Simulation summary

1. Ba3 In3 Pd2 (Cmcm): r²SCAN volume 31 Å³ per atom